{"compound": "trigonal IrSF", "space_group": "P3m1", "method": "r2SCAN+D3(BJ)", "elastic modulus C13 [GPa]": 31.98, "elastic modulus C33 [GPa]": 44.82, "elastic modulus C44 [GPa]": 22.78, "ν (Hill average)": 0.246}